DFT results

Compound  Space group  Case  Theory  Remark  m$_{h}$* (harmonic average over directions) [m0]
ordered Sn$_{0.8}$Ge$_{0.2}$Te  I4  (001)-plane biaxial strain: +2%  DFT-PBEsol  doubtful: the gap is so narrow that the bands may be inverted  0.140
AgAuN$_{2}$O$_{6}$  P2  under an applied pressure of 8 GPa  DFT-PBEsol  doubtful  1.308